DFT results

- adsorbate-free Cu(111) surface, ordered monolayer of the carboxylic acid C7H5F9O2 (R-COOH → RCOO* + ½ H2, R = 1H,1H,2H,2H-perfluorohexyl), surface density 3.64 molecules per nm², 2 in each cell: rev-vdW-DF2 number of gauche bonds in the tails 0 per cell, mean number of bonds to the surface 2 per molecule, mean bond length from the molecule's O to the surface's Cu 1.99 Å
- bare monoclinic HfO2(-111), ordered monolayer of the phosphonic acid C18H39O3P (R-PO(OH)2 → RPO3H* + H*, R = octadecyl, H* on a surface anion), 4.58 molecules per nm², 2 per cell: rev-vdW-DF2 (remark: a proton has passed between the heads, so the equation gives their average form) number of gauche bonds in the tails 0 per cell, mean number of bonds to the surface 1.5 per molecule, mean bond length from the molecule's O to the surface's Hf 2.16 Å
- bare (0001)-oriented α-Al$_2$O$_3$ substrate, ordered monolayer of the thiol C12H23F3S (R-SH → RS* + H*, R = 12,12,12-trifluorododecyl, H* on a surface anion), surface density 3.83 molecules per nm², 3 in each cell: rev-vdW-DF2 (remark: includes a rearrangement of the surface; a surface atom has sunk, which raises the work function, and another form may be as low) number of gauche bonds in the tails 0 per cell, mean number of bonds to the surface 1 per molecule, mean bond length from the molecule's S to the surface's Al 2.22 Å
- pristine anatase TiO$_2$(101), ordered monolayer of the phosphonic acid C11H25O3P (R-PO(OH)2 → RPO3H* + H*, R = undecyl, H* on a surface anion), surface density 5.17 molecules per nm², 2 in each cell: rev-vdW-DF2 (remark: protons moved, so the layer isn't quite the equation's product) number of gauche bonds in the tails 0 per cell, mean number of bonds to the surface 1 per molecule, mean bond length from the molecule's O to the surface's Ti 2.06 Å